Calculated properties

DFT-r2SCAN gives the (10-10) surface of VMoF6 (R-3) (4.5 Å film) a surface energy per unit area of 0.64 J/m2.

DFT-PBEsol gives Cd4ZnSTe4 (Imm2) a hole effective mass (harmonic mean over directions) of 0.153 m_0, an isotropic shear modulus μ (Hill approximation) of 16.05 GPa, a VRH-averaged elastic modulus E of 43.18 GPa, a Poisson's ratio (Voigt–Reuss–Hill average) of 0.345 and an isotropic aggregate V_P of 3.456 km/s.

DFT (LDA) gives RuRh4Al5 (P4/mmm) (remark: doubtful: it includes the strain energy of another functional's geometry) a ΔH_f of -1.03 eV per atom.

DFT-PBEsol predicts that the Mg2LaZn2Sn2 (11-20) surface (R-3m) (slab thickness = 4.7 Å) has a work function φ of 3.78 eV.

BEEF-vdW predicts that the (110) surface of CaSc4Zn5 (P4/mmm) (9.5 Å film) (remark: doubtful: it includes the strain energy of another functional's geometry) has a surface energy per unit area of 1.13 J/m2.

EAM (force field) gives the Au5Ag2Cu (100) surface (I4/mmm) (slab thickness = 10.0 Å) a surface energy per unit area of 1.10 J/m2.

DFT-r2SCAN gives the Pb4SnSeTe4 (110) surface (I4mm) (slab thickness = 9.5 Å) an E_vac − E_CBM of 3.68 eV.

rev-vdW-DF2 predicts that substitutional As on the Sb site (next to 3 Al and 1 Ga) in GaAl3Sb4 (Pmm2) (site fraction 1/16) (remark: doubtful: it includes the strain energy of another functional's geometry) has an energy of substitution of -0.43 eV.

PET-MAD-S 1.6 (machine-learned potential) gives substitutional Sn on the Al site in SrTiPt2Al (I-4m2) (site fraction 1/5) an energy of substitution of 0.59 eV.

DFT-HSE06 gives the Sc4CS3 (100) surface (I4/mmm) (slab thickness = 10.1 Å) (remark: doubtful: it includes the strain energy of another functional's geometry) a surface energy per unit area of 0.60 J/m2.

DFT-r2SCAN predicts that Sc3ZnC (Cmcm) has an incompressibility of 83 GPa.

RS-DDH+SOC gives substitutional P on the N site (site 1 of 6) in YTa3N6 (P21/m) (8.33% P doping) a calculated HOMO-LUMO gap of 0.062 eV.

DFT-PBEsol predicts that Si substituting for Ru in B20 RuGe (P213) (1 in 16) has an energy of substitution of 1.52 eV.

TM gives a neutral Sn antisite on the Pt site in NbSnPt2S8 (C2/m) (supercell of 24 atoms) (remark: doubtful: the cells may differ in a second way, such as a distortion that only some of them made, so their differences needn't come from the stated change) an electronic density of states near the Fermi level (within about 0.4 eV) of 0.201 states/eV per atom.

optB86b-vdW predicts that Sn4Ge6S2Te7Se (Pm) has a median of the energy distribution of optical transitions of 1.671 eV and a mixing energy relative to Sn2Ge3SSe4 and Sn2Ge3STe4 in the R3m structure of 6.670 meV per atom.

DFT-PBEsol gives the (110) surface of V2Sn (I4/mmm) (11.4 Å film) a surface energy per unit area of 1.65 J/m2.

DFT-PBEsol gives N substituting for O (1-fold site) in PbVO3 (P4mm) (8.33% N) an electronic density of states near the Fermi level (within about 0.4 eV) of 0.419 states/eV per atom, a spin polarization around the Fermi energy of 73.44 %, a total magnetization of the cell of 2.951 μB and a maximum atom-resolved spin moment of 0.894 μB.

DFT-r2SCAN predicts that the AuAlS2 (010) surface (P2/c) (slab thickness = 3.5 Å) has a surface energy per unit area of 0.13 J/m2.

DFT-PBEsol predicts that a neutral F vacancy (3-fold site) in K3SiF7 (P4/mbm) (supercell of 44 atoms) has a calculated width of the largest electronic gap close to E_F of 3.568 eV and a calculated HOMO-LUMO gap of 1.486 eV.

rVV10 predicts that a neutral S vacancy (next to 2 Mn and 1 Pt) in Mn3PtS8 (R-3m) (24-atom cell) has an avg. 1NN radial relaxation around the defect (+ outward, − inward) of 0.133 Å and a largest displacement of a host atom of 0.184 Å.

WC predicts that the (100) surface of Ga6Sn (P4/nbm) (8.6 Å film) (remark: doubtful: it includes the strain energy of another functional's geometry) has a surface energy per unit area of 0.67 J/m2.

PET-OMat-S (machine-learned potential) gives a neutral C interstitial defect in MgAu6Zn5 (C2/m) (24-atom supercell, elemental reference states) a defect formation enthalpy ΔH_f of 3.61 eV.

DFT-r2SCAN predicts that a neutral Hf vacancy in HfNbCSn (P-3m1) (supercell of 32 atoms) has an avg. 1NN radial relaxation around the defect (+ outward, − inward) of 0.100 Å and a largest displacement of a host atom of 0.100 Å.

MGGAC gives the (010) surface of AuAsTe4 (C2/m) (6.3 Å film) a VBM depth below vacuum of 5.31 eV.

vdW-DF2 predicts that the (001) surface of Pd4Te (P-421c) (14.4 Å film) has a work function φ of 5.14 eV.

TM gives a (110) film of MoP (about 8 Å thick, with As for the outermost P) an electronic density of states near the Fermi level (within about 0.2 eV) of 0.811 states/eV per atom.

DFT-r2SCAN gives substitutional Pd on the Ag site in SrAgZn2In (C2) (site fraction 1/5) an energy of substitution of -0.81 eV.

HISS gives substitutional B on the C site (site 1 of 4) in Ge7Si5C4 (P1) (site fraction 1/8) an electronic density of states near the Fermi level (within about 0.4 eV) of 0.058 states/eV per atom.

DFT-HSE06 gives substitutional N on the C site (next to 6 Ti) in Ti2W2AlC3 (P-6m2) (5.56% N doping) an electronic density of states near the Fermi level (within about 0.4 eV) of 0.360 states/eV per atom.

rev-vdW-DF2 predicts that a neutral N interstitial in CrAl7 (Fm-3m) (32-atom cell) has an electronic density of states near the Fermi level (within about 0.4 eV) of 0.489 states/eV per atom, a spin polarization around the Fermi energy of -2.45 % and a maximum atom-resolved spin moment of 2.608 μB.

HISS gives the (11-20) surface of AuCoO2 (R-3m) (12.9 Å film) a maximum atom-resolved spin moment of 2.988 μB.

DFT-HSE06 gives Fe substituting for Mn in K6MnTe4 (P63mc) (1 in 4) a calculated HOMO-LUMO gap of 2.365 eV, a total magnetization of the cell of 19 μB and a maximum atom-resolved spin moment of 4.472 μB.